First-principles data

the gas-phase reaction Ge(OMe)4 + NH3 → Ge(NH2)(OMe)3 + MeOH | transition-state theory on ωB97M(2)//PBE0-D3(BJ) (remark: not checked against measurements; the barrier from the reactants' complex may be much higher) | log10 k_eff (s⁻¹) per molecule at 100 Pa co-reactant pressure and 200 °C: -6.3 | log10 k_eff (s⁻¹) per molecule at 100 Pa co-reactant pressure and 300 °C: -4.8 | log10 k_eff (s⁻¹) per molecule at 100 Pa co-reactant pressure and 400 °C: -3.7
gas-phase reaction Si2Cl6 + NH3 → Si(SiCl3)Cl2(NH2) + HCl | transition-state theory on PBE0-D3(BJ) (remark: not checked against measurements; the barrier from the reactants' complex may be much higher) | log10 k_eff (s⁻¹) per molecule at 100 Pa co-reactant pressure and 200 °C: -1.2 | log10 k_eff (s⁻¹) per molecule at 100 Pa co-reactant pressure and 300 °C: -0.6 | log10 k_eff (s⁻¹) per molecule at 100 Pa co-reactant pressure and 400 °C: -0.1
gas-phase reaction TeCl2 + NH3 → TeCl(NH2) + HCl | transition-state theory on ωB97M(2)//PBE0-D3(BJ) (remark: not checked against measurements; the saddle lies below the separated products; the barrier from the reactants' complex may be much higher) | log10 k_eff (s⁻¹) per molecule at 100 Pa co-reactant pressure and 200 °C: 0.1 | log10 k_eff (s⁻¹) per molecule at 100 Pa co-reactant pressure and 300 °C: 0.4 | log10 k_eff (s⁻¹) per molecule at 100 Pa co-reactant pressure and 400 °C: 0.7
gas-phase reaction P(OEt)3 + H2O → P(OH)(OEt)2 + EtOH | transition-state theory on r2SCAN-D4//PBE0-D3(BJ) (remark: not checked against measurements; the barrier from the reactants' complex may be much higher) | log10 k_eff (s⁻¹) per molecule at 100 Pa co-reactant pressure and 200 °C: -13.8 | log10 k_eff (s⁻¹) per molecule at 100 Pa co-reactant pressure and 300 °C: -11.0 | log10 k_eff (s⁻¹) per molecule at 100 Pa co-reactant pressure and 400 °C: -9.0
the gas-phase reaction Ge(Me-amd)2 + H2O → Ge(OH)(Me-amd) + HMe-amd, Me-amd: N,N'-dimethylacetamidinato | transition-state theory on r2SCAN-D4//PBE0-D3(BJ) (remark: not checked against measurements; the barrier from the reactants' complex may be much higher) | log10 k_eff (s⁻¹) per molecule at 100 Pa co-reactant pressure and 200 °C: -4.0 | log10 k_eff (s⁻¹) per molecule at 100 Pa co-reactant pressure and 300 °C: -3.0 | log10 k_eff (s⁻¹) per molecule at 100 Pa co-reactant pressure and 400 °C: -2.2
gas-phase reaction Rh(thd)3 + NH3 → Rh(NH2)(thd)2 + Hthd, thd: 2,2,6,6-tetramethyl-3,5-heptanedionato | transition-state theory on ωB97M-V//PBE0-D3(BJ) (remark: not checked against measurements; the saddle lies below the separated products; a lower saddle may have been missed; the barrier from the reactants' complex may be much higher) | log10 k_eff (s⁻¹) per molecule at 100 Pa co-reactant pressure and 200 °C: -9.8 | log10 k_eff (s⁻¹) per molecule at 100 Pa co-reactant pressure and 300 °C: -7.7 | log10 k_eff (s⁻¹) per molecule at 100 Pa co-reactant pressure and 400 °C: -6.1
gas-phase reaction Co(dmap)2 + H2O → Co(OH)(dmap) + Hdmap, dmap: 1-dimethylamino-2-propoxo | transition-state theory on r2SCAN-D4//PBE0-D3(BJ) (remark: not checked against measurements; the saddle lies below the separated products; the products need a change of spin; the barrier from the reactants' complex may be much higher) | log10 k_eff (s⁻¹) per molecule at 100 Pa co-reactant pressure and 200 °C: -0.9 | log10 k_eff (s⁻¹) per molecule at 100 Pa co-reactant pressure and 300 °C: 0.7 | log10 k_eff (s⁻¹) per molecule at 100 Pa co-reactant pressure and 400 °C: 1.0
the gas-phase reaction Ru(acac)2(CO)2 + NH3 → Ru(NH2)(acac)(CO)2 + Hacac, acac: acetylacetonato | transition-state theory on PBE0-D3(BJ) (remark: not checked against measurements; the saddle lies below the separated products; a lower saddle may have been missed; the barrier from the reactants' complex may be much higher) | log10 k_eff (s⁻¹) per molecule at 100 Pa co-reactant pressure and 200 °C: -7.5 | log10 k_eff (s⁻¹) per molecule at 100 Pa co-reactant pressure and 300 °C: -5.7 | log10 k_eff (s⁻¹) per molecule at 100 Pa co-reactant pressure and 400 °C: -4.4
gas-phase reaction Zn(NEtMe)2 + H2S → Zn(NEtMe)(SH) + HNEtMe | transition-state theory on ωB97M(2)//PBE0-D3(BJ) (remark: not checked against measurements; the reactants first form a complex; the barrier from the reactants' complex may be much higher) | log10 k_eff (s⁻¹) per molecule at 100 Pa co-reactant pressure and 200 °C: 3.0 | log10 k_eff (s⁻¹) per molecule at 100 Pa co-reactant pressure and 300 °C: 2.9 | log10 k_eff (s⁻¹) per molecule at 100 Pa co-reactant pressure and 400 °C: 2.8
gas-phase reaction SiH2(NEt2)2 + H2O → SiH(NEt2)2(OH) + H2 | transition-state theory on CCSD(T)//PBE0-D3(BJ) (remark: not checked against measurements; the barrier from the reactants' complex may be much higher) | log10 k_eff (s⁻¹) per molecule at 100 Pa co-reactant pressure and 200 °C: -12.3 | log10 k_eff (s⁻¹) per molecule at 100 Pa co-reactant pressure and 300 °C: -9.9 | log10 k_eff (s⁻¹) per molecule at 100 Pa co-reactant pressure and 400 °C: -8.2
gas-phase reaction ZnMe2 + NH3 → ZnMe(NH2) + CH4 | transition-state theory on PBE0-D3(BJ) (remark: not checked against measurements; the barrier from the reactants' complex may be much higher) | log10 k_eff (s⁻¹) per molecule at 100 Pa co-reactant pressure and 200 °C: -7.8 | log10 k_eff (s⁻¹) per molecule at 100 Pa co-reactant pressure and 300 °C: -5.7 | log10 k_eff (s⁻¹) per molecule at 100 Pa co-reactant pressure and 400 °C: -4.3
gas-phase reaction Sr(C5Me5)2 + NH3 → Sr(C5Me5)(NH2) + C5Me5H | transition-state theory on PBE0-D3(BJ) (remark: not checked against measurements; the saddle lies below the separated products; the barrier from the reactants' complex may be much higher) | log10 k_eff (s⁻¹) per molecule at 100 Pa co-reactant pressure and 200 °C: -5.0 | log10 k_eff (s⁻¹) per molecule at 100 Pa co-reactant pressure and 300 °C: -3.1 | log10 k_eff (s⁻¹) per molecule at 100 Pa co-reactant pressure and 400 °C: -2.3
the gas-phase reaction SnMe(NMe2)3 + HF → SnF(NMe2)3 + CH4 | transition-state theory on PBE0-D3(BJ) (remark: not checked against measurements; the barrier from the reactants' complex may be much higher) | log10 k_eff (s⁻¹) per molecule at 100 Pa co-reactant pressure and 200 °C: -7.0 | log10 k_eff (s⁻¹) per molecule at 100 Pa co-reactant pressure and 300 °C: -5.4 | log10 k_eff (s⁻¹) per molecule at 100 Pa co-reactant pressure and 400 °C: -4.2
gas-phase reaction Ta(OtBu)5 + NH3 → Ta(NH2)(OtBu)4 + tBuOH | transition-state theory on PBE0-D3(BJ) (remark: not checked against measurements; the saddle lies below the separated products; the barrier from the reactants' complex may be much higher) | log10 k_eff (s⁻¹) per molecule at 100 Pa co-reactant pressure and 200 °C: -0.1 | log10 k_eff (s⁻¹) per molecule at 100 Pa co-reactant pressure and 300 °C: 0.2 | log10 k_eff (s⁻¹) per molecule at 100 Pa co-reactant pressure and 400 °C: 0.4
gas-phase reaction ZrF4 + H2O → ZrF3(OH) + HF | transition-state theory on r2SCAN-D4//PBE0-D3(BJ) (remark: not checked against measurements; the saddle lies below the separated products; the barrier from the reactants' complex may be much higher) | log10 k_eff (s⁻¹) per molecule at 100 Pa co-reactant pressure and 200 °C: 2.5 | log10 k_eff (s⁻¹) per molecule at 100 Pa co-reactant pressure and 300 °C: 3.2 | log10 k_eff (s⁻¹) per molecule at 100 Pa co-reactant pressure and 400 °C: 3.2
the gas-phase reaction Ga(OEt)3 + H2O → Ga(OH)(OEt)2 + EtOH | transition-state theory on PBE0-D3(BJ) (remark: not checked against measurements; the saddle lies below the separated products; the reactants first form a complex; the barrier from the reactants' complex may be much higher) | log10 k_eff (s⁻¹) per molecule at 100 Pa co-reactant pressure and 200 °C: 6.5 | log10 k_eff (s⁻¹) per molecule at 100 Pa co-reactant pressure and 300 °C: 5.8 | log10 k_eff (s⁻¹) per molecule at 100 Pa co-reactant pressure and 400 °C: 5.3
the gas-phase reaction Zr(OMe)4 + H2S → Zr(OMe)3(SH) + MeOH | transition-state theory on ωB97M(2)//PBE0-D3(BJ) (remark: not checked against measurements; the saddle lies below the separated products; the barrier from the reactants' complex may be much higher) | log10 k_eff (s⁻¹) per molecule at 100 Pa co-reactant pressure and 200 °C: 1.1 | log10 k_eff (s⁻¹) per molecule at 100 Pa co-reactant pressure and 300 °C: 1.5 | log10 k_eff (s⁻¹) per molecule at 100 Pa co-reactant pressure and 400 °C: 1.8
gas-phase reaction Zn(OMe)2 + HF → ZnF(OMe) + MeOH | transition-state theory on ωB97M(2)//PBE0-D3(BJ) (remark: not checked against measurements; the saddle lies below the separated products; the reactants first form a complex; the barrier from the reactants' complex may be much higher) | log10 k_eff (s⁻¹) per molecule at 100 Pa co-reactant pressure and 300 °C: 6.9 | log10 k_eff (s⁻¹) per molecule at 100 Pa co-reactant pressure and 400 °C: 6.3
gas-phase reaction NiBr2 + H2 → NiHBr + HBr | transition-state theory on ωB97M(2)//PBE0-D3(BJ) (remark: not checked against measurements; the saddle lies below the separated products; the program warned about an electronic state; oxidative addition wasn't searched) | log10 k_eff (s⁻¹) per molecule at 100 Pa co-reactant pressure and 200 °C: -8.3 | log10 k_eff (s⁻¹) per molecule at 100 Pa co-reactant pressure and 300 °C: -5.3 | log10 k_eff (s⁻¹) per molecule at 100 Pa co-reactant pressure and 400 °C: -3.5
gas-phase reaction InMe2Cl + H2O → InMeCl(OH) + CH4 | transition-state theory on ωB97M(2)//PBE0-D3(BJ) (remark: not checked against measurements; the barrier from the reactants' complex may be much higher) | log10 k_eff (s⁻¹) per molecule at 100 Pa co-reactant pressure and 200 °C: -3.9 | log10 k_eff (s⁻¹) per molecule at 100 Pa co-reactant pressure and 300 °C: -2.7 | log10 k_eff (s⁻¹) per molecule at 100 Pa co-reactant pressure and 400 °C: -1.8
gas-phase reaction MoCp2H2 + NH3 → MoCpH2(NH2) + CpH | transition-state theory on CCSD(T)//PBE0-D3(BJ) (remark: not checked against measurements; the saddle lies below the separated products; a ground state's spin is unsure; the barrier from the reactants' complex may be much higher) | log10 k_eff (s⁻¹) per molecule at 100 Pa co-reactant pressure and 200 °C: -21.2 | log10 k_eff (s⁻¹) per molecule at 100 Pa co-reactant pressure and 300 °C: -17.0 | log10 k_eff (s⁻¹) per molecule at 100 Pa co-reactant pressure and 400 °C: -14.1
gas-phase reaction SiHMe(OEt)2 + NH3 → SiMe(NH2)(OEt)2 + H2 | transition-state theory on CCSD(T)//PBE0-D3(BJ) (remark: not checked against measurements; the barrier from the reactants' complex may be much higher) | log10 k_eff (s⁻¹) per molecule at 100 Pa co-reactant pressure and 200 °C: -15.7 | log10 k_eff (s⁻¹) per molecule at 100 Pa co-reactant pressure and 300 °C: -12.6 | log10 k_eff (s⁻¹) per molecule at 100 Pa co-reactant pressure and 400 °C: -10.5
the gas-phase reaction Hf(MeCp)2Me(OMe) + NH3 → Hf(MeCp)2(NH2)(OMe) + CH4 | transition-state theory on PBE0-D3(BJ) (remark: not checked against measurements; the barrier from the reactants' complex may be much higher) | log10 k_eff (s⁻¹) per molecule at 100 Pa co-reactant pressure and 200 °C: -8.9 | log10 k_eff (s⁻¹) per molecule at 100 Pa co-reactant pressure and 300 °C: -6.9 | log10 k_eff (s⁻¹) per molecule at 100 Pa co-reactant pressure and 400 °C: -5.6
gas-phase reaction IrCl(CO)2 + NH3 → Ir(NH2)(CO)2 + HCl | transition-state theory on ωB97M-V//PBE0-D3(BJ) (remark: not checked against measurements; the saddle lies below the separated products; a lower saddle may have been missed; the barrier from the reactants' complex may be much higher) | log10 k_eff (s⁻¹) per molecule at 100 Pa co-reactant pressure and 200 °C: -3.3 | log10 k_eff (s⁻¹) per molecule at 100 Pa co-reactant pressure and 300 °C: -2.3 | log10 k_eff (s⁻¹) per molecule at 100 Pa co-reactant pressure and 400 °C: -1.6